Calculated properties

[HSE06] Ti2V3Cu (space group R-3m): D(E) averaged from about 0.2 eV below to about 0.2 eV above E_F = 0.825 states/eV per atom, Voigt–Reuss–Hill shear modulus = 70.81 GPa, Hill-averaged Young's modulus = 186.2 GPa, C11 = 249.6 GPa, C12 = 138.3 GPa, C13 = 104.8 GPa
[PBEsol+SOC] CoAu3 (space group I4/mmm) (remark: not the ground state): magnetic moment = 0.44 Bohr magnetons per atom
[rev-vdW-DF2] C5N4 (space group R3c) (remark: doubtful): electron effective mass m* = 2.33 m0
[HSE06] ordered LaCuAl0.5In0.5Ga2 (space group Pmm2): mean atomic volume = 20.1 Å3/atom
[PET-OMat-S (machine-learned potential)] ordered Ba2.5Sr0.5LaIn4 (space group I4/mmm), ε_biax = +1% in the (100) plane: mean atomic volume = 36.8 Å3/atom
[WC] V11Cu (space group Immm) (remark: doubtful: the average over energy may be far from the value at the Fermi level itself, and can even change the other way): D(E) averaged from about 0.4 eV below to about 0.4 eV above E_F = 1.272 states/eV per atom
[PBEsol] Ga2Al4AsSb5 (space group P3m1) (remark: doubtful: the gap is so narrow that the bands may be inverted): electron effective mass m* = 0.05 m0
[rVV10] Co3CuAl4 (space group P3m1): transverse elastic wave velocity in the polycrystal = 2.696 km/s, Debye temperature Θ_D from the average sound velocity = 381.7 K
[PBEsol+DMFT] Ta7Ru (space group I4/mmm): largest persistent d-electron local moment in the paramagnet = 0.057 μ_B, largest unscreened (instantaneous) d-shell local moment = 1.524 μ_B, quasiparticle mass enhancement = 1.009
[v2-sregTM] MnRu3Co2 (space group Amm2) (remark: doubtful: a missing or small moment may come from starting with too little spin, or none): D(E) averaged from about 0.2 eV below to about 0.2 eV above E_F = 1.101 states/eV per atom
[LAK] HfZr5N5 (space group C2/m): D(E) averaged from about 0.4 eV below to about 0.4 eV above E_F = 0.359 states/eV per atom
[vdW-DF2] ordered PbHg0.5Zn0.5Se2 (space group Pmmm): mean atomic volume = 29.5 Å3/atom
[MACE-MPA-0 (machine-learned potential)] CdAl2O4 (space group P-42m): compression modulus = 103 GPa
[LDA] SnPbSe2, sheet (remark: doubtful): IP = 5.72 eV
[WC] Li3CeSb2 (space group P-3m1), under +1.2% shear between [11-20] and [1-100]: calculated band gap = 0.00 eV
[PBEsol+DMFT] Ta8Co (space group I4/mmm): largest persistent d-electron local moment in the paramagnet = 0.215 μ_B, largest unscreened (instantaneous) d-shell local moment = 1.505 μ_B, quasiparticle mass enhancement = 1.061